{"formula": "BaSbO(BO₃)", "sg": "Pnma, no. 62", "xc": "DFT (r2SCAN)", "formation energy [eV per atom]": -2.5}
{"formula": "parkerite-type Pd₃Bi₂Se₂", "xc": "r2SCAN with spin–orbit coupling", "remark": "The undoped crystal's own electrons and holes change the coefficient by 10 μV/K or more up to 10²¹ per cm³ at 300 K, up to 10²¹ at 600 K and up to 10²¹ at 900 K, and the second set's often at heavier doping and lower temperature too. Those values, of which some even have their sign reversed, hang on the overlap, and on giving electrons and holes the same relaxation time. r2SCAN can close a real gap. HSE06 gives these bands no gap", "Seebeck coefficient at zero doping and T = 300 K [μV K⁻¹]": -6, "Seebeck coefficient at zero doping and T = 600 K [μV K⁻¹]": -11, "Seebeck coefficient at zero doping and T = 900 K [μV K⁻¹]": -13}
{"formula": "ordered Hg₀.₅Cd₀.₅Te", "sg": "Pmn2₁, no. 31", "xc": "HSE06 with spin–orbit coupling", "Seebeck coefficient at zero doping and T = 300 K [μV K⁻¹]": -620, "Seebeck coefficient at zero doping and T = 600 K [μV K⁻¹]": -320, "Seebeck coefficient at zero doping and T = 900 K [μV K⁻¹]": -215}
{"formula": "C₁₆H₁₄K₂N₆O₅", "sg": "C2, no. 5", "case": "hole carriers", "xc": "r2SCAN with spin–orbit coupling", "remark": "The holes are so heavy that they may hop rather than move in bands, which the calculation assumes", "thermoelectric power (TEP) at room temperature with doping of 1e+18 per cubic centimetre [μV K⁻¹]": 732, "thermoelectric power (TEP) at room temperature with doping of 1e+19 per cubic centimetre [μV K⁻¹]": 533, "thermoelectric power (TEP) at room temperature with doping of 1e+20 per cubic centimetre [μV K⁻¹]": 335, "thermoelectric power (TEP) at room temperature with doping of 1e+21 per cubic centimetre [μV K⁻¹]": 137}